Simulation summary

According to DFT (r2SCAN), C-doped Σ9 (221)[1-10] symmetric tilt grain boundary of fcc Ir (Ir substitutional site, 0.9 Å off the boundary plane, 1 solute/0.89 nm²) (remark: this method missed its lab check; the solute relaxes over 1 Å off that site) has a segregation energy from an interstitial site in bulk Ir (negative if bound) of -0.39 eV.
According to DFT-PBEsol, C at the Ir/TaN coincidence phase boundary, (111) plane of Ir against the N-terminated (0001) plane of WC-type TaN (solute coverage 1 atom per 1.02 nm², 16:13 coincidence cell, 13.9° rotation, TaN strained 2.7% and 2.7%) (remark: not checked against measurements; an idealized interface, with no sites tried inside the TaN) has a segregation energy from an interstitial site in bulk Ir (negative if bound) (most stable site) of -1.30 eV.
At the DFT (r2SCAN) level, interfacial B in the Ir(111)/Ti-TiN(111) coincidence interface (Ti-terminated TiN) (lowest-energy interstitial position, area per solute 1.02 nm², commensurate at 16:13 surface cells, twist angle of 13.9°, in-plane strains of 0.8% and 0.8% in TiN) (remark: not checked against measurements; an idealized interface, with no sites tried inside the TiN) shows a segregation energy from an interstitial site in bulk Ir (negative if bound) of -0.84 eV.
According to rev-vdW-DF2, N at the coincidence interface of Ir(111) with two sheets of graphene (one solute atom per 0.83 nm², matched at 13:16 surface cells, rotated by 13.9°, graphene strained by -0.5% and -0.5%) (remark: not checked against measurements; an idealized interface, with no sites tried inside the graphene) has a segregation energy from an interstitial site in bulk Ir (negative if bound) (most stable site) of -2.89 eV.